DFT results

DFT-r2SCAN predicts that monoclinic CGe₂Mn₂ScY (Cm, #8) has a mean Bader charge on yttrium atoms of 1.72 e, a mean Bader charge on scandium atoms of 1.65 e, a mean Bader charge on manganese atoms of 0.44 e, a mean Bader charge on germanium atoms of -1.21 e and a mean Bader charge on carbon atoms of -1.83 e. r²SCAN+rVV10 predicts that monoclinic barium phosphide BaP₃ (C2/m, #12) has a mean Bader charge on barium atoms of 1.39 e and a mean Bader charge on phosphorus atoms of -0.46 e. r²SCAN+U predicts that tetragonal magnesium cobalt chromium oxide Mg₃₀CoCrO₃₂ (P4/mmm, #123) has a mean Bader charge on magnesium atoms of 1.74 e, a mean Bader charge on cobalt atoms of 0.72 e, a mean Bader charge on chromium atoms of 1.79 e and a mean Bader charge on oxygen atoms of -1.71 e. DFT-r2SCAN gives hexagonal Ba₄O₁₅PtSm₄Zn₃ (P6₃mc, #186) a mean Bader charge on barium atoms of 1.55 e, a mean Bader charge on samarium atoms of 2.17 e, a mean Bader charge on zinc atoms of 1.23 e, a mean Bader charge on platinum atoms of 1.50 e and a mean Bader charge on oxygen atoms of -1.34 e. DFT-r2SCAN predicts that hexagonal La₅O₁₃Si₃ (P6₃/m, #176) has a mean Bader charge on lanthanum atoms of 2.12 e, a mean Bader charge on silicon atoms of 3.30 e and a mean Bader charge on oxygen atoms of -1.58 e. DFT-r2SCAN predicts that tetragonal Sr₂RhIr₃Ga₄ intermetallic (P4̄m2, #115) has a mean Bader charge on strontium atoms of 1.41 e, a mean Bader charge on rhodium atoms of -0.69 e, a mean Bader charge on iridium atoms of -1.30 e and a mean Bader charge on gallium atoms of 0.44 e. DFT-r2SCAN predicts that SrAg6Zn2 (P4/mmm) has a mean Bader charge on strontium atoms of 1.38 e, a mean Bader charge on silver atoms of -0.17 e and a mean Bader charge on zinc atoms of -0.19 e. r²SCAN+rVV10 predicts that monoclinic CoNSe (C2/m, #12) has a mean Bader charge on cobalt atoms of 0.53 e, a mean Bader charge on nitrogen atoms of -0.02 e and a mean Bader charge on selenium atoms of -0.51 e.